DFT results

* InSc2Zr [I4/mmm], (100) surface plane, 8.8 Å thick layer: DFT (r2SCAN) average distance from each atom to its closest neighbor 3.048 Å, film thickness measured between the outermost atomic centers 6.575 Å, shortest interatomic contact 3.007 Å
* VGaO2 [R-3m], (11-20) surface, 6.9 Å film: DFT (r2SCAN) average distance from each atom to its closest neighbor 1.937 Å, film thickness measured between the outermost atomic centers 5.734 Å, shortest interatomic contact 1.838 Å
* Ga4AlP4As [I-4m2], (100) surface, 5.8 Å film: hybrid DFT (HSE06) average distance from each atom to its closest neighbor 2.356 Å, film thickness measured between the outermost atomic centers 4.479 Å, shortest interatomic contact 2.320 Å
* hexagonal zinc indium sulfide [P6_3mc], isolated sheet, 1L: r2SCAN+D3(BJ) average distance from each atom to its closest neighbor 2.406 Å, thickness t measured between outermost atomic centres 9.507 Å, lattice parameter along the a axis 3.868 Å
* Ba2InPPb [P2_1/m], (010) surface plane, 4.7 Å thick layer: DFT (r2SCAN) average distance from each atom to its closest neighbor 2.852 Å, film thickness measured between the outermost atomic centers 3.479 Å, shortest interatomic contact 2.522 Å
* Ag3Au3In2 [P3m1], (11-20) surface plane, 7.4 Å thick layer: DFT (PBEsol) average distance from each atom to its closest neighbor 2.784 Å, film thickness measured between the outermost atomic centers 8.007 Å, shortest interatomic contact 2.697 Å
* GaI5Na4 [C2/m], (100) surface plane, 13.1 Å thick layer: hybrid DFT (HSE06) average distance from each atom to its closest neighbor 3.058 Å, film thickness measured between the outermost atomic centers 11.98 Å, shortest interatomic contact 2.927 Å
* Ge2Ni3Pd3Si [P-62m], (10-10) surface plane, 5.4 Å thick layer: DFT (r2SCAN) average distance from each atom to its closest neighbor 2.346 Å, film thickness measured between the outermost atomic centers 3.868 Å, shortest interatomic contact 2.293 Å
* Ag2Al4La3 [C2/m], (110) surface plane, 8.5 Å thick layer: DFT (r2SCAN) average distance from each atom to its closest neighbor 2.850 Å, film thickness measured between the outermost atomic centers 6.536 Å, shortest interatomic contact 2.666 Å
* O4ScW [Cmmm], (010) surface plane, 3.5 Å thick layer: DFT (r2SCAN) average distance from each atom to its closest neighbor 1.973 Å, film thickness measured between the outermost atomic centers 2.460 Å, shortest interatomic contact 1.943 Å
* Co2CuTi3, thin (110)-oriented layer, thickness ≈ 8 Å, Ru substituted for the outermost Co: DFT (PBEsol) average distance from each atom to its closest neighbor 2.504 Å, thickness t measured between outermost atomic centres 6.593 Å, separation between a replacement atom and the closest atom in the rest of the thin film 2.438 Å
* fcc cobalt, (110) surface plane, 3.7 Å thick layer: DFT (PBEsol) average distance from each atom to its closest neighbor 2.300 Å, film thickness measured between the outermost atomic centers 2.250 Å, shortest interatomic contact 2.250 Å
* copper molybdate [Cmcm], (110) surface plane, 9.6 Å thick layer: DFT (r2SCAN) average distance from each atom to its closest neighbor 1.761 Å, film thickness measured between the outermost atomic centers 8.011 Å, shortest interatomic contact 1.736 Å
* LaRu2B2, (010) film, about 9 Å thick, with Ce for the outermost La: DFT (PBEsol) average distance from each atom to its closest neighbor 2.180 Å, thickness t measured between outermost atomic centres 7.501 Å, separation between a replacement atom and the closest atom in the rest of the thin film 2.765 Å
* HfZrCS [R3m], (11-20) surface, 8.4 Å film: DFT (r2SCAN) average distance from each atom to its closest neighbor 2.282 Å, film thickness measured between the outermost atomic centers 7.284 Å, shortest interatomic contact 2.137 Å
* AsFe2Ni [I4/mmm], (100) surface plane, 5.2 Å thick layer: DFT (r2SCAN) average distance from each atom to its closest neighbor 2.457 Å, film thickness measured between the outermost atomic centers 3.539 Å, shortest interatomic contact 2.344 Å
* Ba2CaF6 [Immm], (010) surface plane, 5.9 Å thick layer: DFT (r2SCAN) average distance from each atom to its closest neighbor 2.353 Å, film thickness measured between the outermost atomic centers 5.654 Å, shortest interatomic contact 2.176 Å
* CuNiZr4 [I422], (100) surface plane, 6.5 Å thick layer: DFT (r2SCAN) average distance from each atom to its closest neighbor 2.628 Å, film thickness measured between the outermost atomic centers 4.904 Å, shortest interatomic contact 2.540 Å
* CaMgP2Se6 [R3], isolated sheet, 1L: HSE06+D3 average distance from each atom to its closest neighbor 2.322 Å, thickness t measured between outermost atomic centres 3.512 Å, lattice parameter along the a axis 6.585 Å
* Ag3Au [Cmcm], (010) surface plane, 9.9 Å thick layer: DFT (r2SCAN) average distance from each atom to its closest neighbor 2.852 Å, film thickness measured between the outermost atomic centers 8.294 Å, shortest interatomic contact 2.809 Å
* strontium zinc oxide [Pnma], (100) surface plane, 14.5 Å thick layer: hybrid DFT (HSE06) average distance from each atom to its closest neighbor 2.058 Å, film thickness measured between the outermost atomic centers 15.42 Å, shortest interatomic contact 1.818 Å
* Cl5NiRb2 [I4mm], (100) surface plane, 14.1 Å thick layer: hybrid DFT (HSE06) average distance from each atom to its closest neighbor 2.517 Å, film thickness measured between the outermost atomic centers 13.65 Å, shortest interatomic contact 2.196 Å
* MoZr5 [P4/mmm], (110) surface plane, 9.3 Å thick layer: DFT (r2SCAN) average distance from each atom to its closest neighbor 2.869 Å, film thickness measured between the outermost atomic centers 7.070 Å, shortest interatomic contact 2.738 Å
* Mg2Y3Au2AgIn [Amm2], (110) surface, 3.8 Å film: DFT (r2SCAN) average distance from each atom to its closest neighbor 2.799 Å, film thickness measured between the outermost atomic centers 3.485 Å, shortest interatomic contact 2.672 Å